Calculated properties

Formula	Symmetry	System	Functional	Remark	b(⁹¹Zr) (axial hf coupling, A∥ = a + 2b) [MHz]
HfZrO4	Pc	Al on Zr's site next to La on Hf's site, polar orthorhombic phase, Hf and Zr in alternate (001) planes, charge -1, spin 1/2, about C1 symmetry, nucleus: Zr with 7 O at 2.02 to 2.36 Å, 3.66 Å from the atom with the most spin	HSE	this charge is never the stable one; the isotropic part lacks core polarization	-1.52